Computed values

compound  space group  functional  remark  average volume per atom [A^3/atom]
MnFeSi8  Cmmm, orthorhombic  HSE06 hybrid DFT  doubtful  14.4
LiTiPdGa  F-43m, cubic  TPSS  -  14.1